[rev-vdW-DF2//r2SCAN+rVV10] Ge(111) capped by a monolayer of F, one on each topmost Ge, etch step Br2(g) → Br (on a further Ge) + Br (on a further Ge), with the surface's Ge-Ge and Ge-Ge parted, and Ge-F formed, and Ge-F parted (the first reaction of Br2 near the Ge-Ge back bond of (*Ge)GeF3; once the site has reacted with 2 F2), 1.25 nm² surface cell (remark: r2SCAN+rVV10 missed its lab check on barriers; an adsorbed atom starts beneath the surface; another bond may react more easily): E(TS) − E(adsorbed state) = 0.75 eV, saddle-point energy relative to the separated reactants = 0.51 eV, reverse reaction barrier = 1.32 eV, largest cumulative energy rise between any state and a later one on the reaction pathway = 0.75 eV
[HSE06-D3(BJ)//r2SCAN+rVV10 with a ωB97M-V cluster correction] Si(100)-2×1 surface with one OH and one H per dimer and all OH groups aligned on one side of the row, reaction O-H* + Ti(NMe2)4 → O-Ti(NMe2)3* + HNMe2 (first ligand exchange), 1.18 nm² supercell (remark: r2SCAN+rVV10 missed its lab check on barriers): E_act (adsorbed reactants → TS) = 0.02 eV, saddle-point energy relative to the reactant asymptote = -0.93 eV, reverse activation barrier Ea,r with respect to the adsorbed products = 1.20 eV, overall Ea (max. rise from any state to a later state, incl. desorption) = 0.55 eV
[r2SCAN+rVV10] amorphous SiO2 with 4.1 OH per nm², reaction O-H* + O-NbF4* → (O)2NbF3* + HF (later ligand exchange; following O-H* + NbF5 → O-NbF4* + HF; the grafted Nb is bonded to one O and one OH of the surface), 1.45 nm² cell (remark: this method missed its lab check on barriers; a lower path may exist; one patch of a glass that a learned potential made; the saddle may be that of another motion): forward reaction barrier, Ea,fwd = 1.15 eV, Eb,rev referenced to the adsorbed products = 0.03 eV, effective energy barrier including the desorption step (largest climb from any state to any later state) = 1.46 eV
[rev-vdW-DF2//r2SCAN+rVV10] 4H-SiC(11-20) passivated with hydrogen except at the sites involved, reaction SiCl2(g) + CH3* → CH2(SiHCl2)* (insertion in a surface bond) at a surface Si atom, hydrogen attached to an adjacent carbon atom, in-plane cell area 1.07 nm² (remark: not checked against measurements; a higher saddle may lie on the way): E_act (adsorbed reactants → TS) = 2.13 eV, saddle-point energy relative to the reactant asymptote = 1.46 eV, Ea,rev = 3.05 eV, overall barrier Eb (biggest climb from any state to a downstream state in the energy diagram) = 2.13 eV
[RPBE//r2SCAN+rVV10] hydroxylated β-Ga2O3(010), with 5.8 terminal OH and 5.8 bridging OH per nm², reaction O-In(NMe2)2* + H2O → O-In(NMe2)(OH)* + HNMe2 (co-reactant's ligand exchange; following O-H* + In(NMe2)3 → O-In(NMe2)2* + HNMe2; the grafted In is bonded to one O and two OH of the surface), 1.37 nm² cell (remark: r2SCAN+rVV10 missed its lab check on barriers; a barrierless path may exist; a higher saddle may lie on the way; the saddle covers only a later part of the step): Ea from the start of the path = -0.04 eV, ΔETS with reactants at infinite separation as reference = -0.36 eV
[PBE0-D3(BJ) on r2SCAN+rVV10 geometries] amorphous phase of LaAlO3, reaction La-O + H2 → La-H + H-O of one molecule with one La-O bond, at the bond with the most stable TS found (remark: barely checked against measurements; a learned potential made the glass; probably about 0.2 eV too low, to judge by coupled cluster on molecules; the search is unsure in glasses with a metal; the attacked bond doesn't fully break): activation barrier ΔE‡ referenced to the molecule's most stable precursor state at the bond = 0.29 eV
[rev-vdW-DF2//r2SCAN+rVV10] bare Si0.5Ge0.5(100), with buckled dimers (p(2×2)), etch step PF3(g) → F (on 1 Si) + PF2 (on 1 Ge) (PF3 breaking its P-F bond), 1.22 nm² cell (remark: not checked against measurements; a higher saddle may lie on the way; one random arrangement of the alloy): E_act (adsorbed reactants → TS) = 0.45 eV, saddle-point energy relative to the separated-reactant asymptote = -0.21 eV, Ea,rev = 1.06 eV
[rev-vdW-DF2//r2SCAN+rVV10] hydroxylated monoclinic HfO2(-111), with 2.3 terminal OH, 2.3 bridging OH and 2.3 H2O per nm², reaction O-H* + Hf(NMe2)4 → O-Hf(NMe2)3* + HNMe2 (first ligand exchange), 1.31 nm² supercell (remark: r2SCAN+rVV10 missed its lab check on barriers; a barrierless path may exist): E_act (adsorbed reactants → TS) = -0.01 eV, saddle-point energy relative to the reactant asymptote = -1.20 eV, reverse activation barrier Ea,r with respect to the adsorbed products = 1.09 eV